DFT results

compound  symmetry  system  method  result
CaCdI₄  C2/m, #12  neutral oxygen interstitial, 36 atoms per supercell  r2SCANh  calculated width of the largest electronic gap close to E_F 3.058 eV; calculated energy gap between occupied and unoccupied states 3.058 eV
MgLa₂GeO₆  R3̄, #148  molybdenum on the magnesium site, 1 out of 4  HSE06  calculated width of the largest electronic gap close to E_F 2.849 eV; calculated energy gap between occupied and unoccupied states 1.963 eV; net spin magnetization integrated over the cell 2 μB; maximum local spin moment 1.269 μB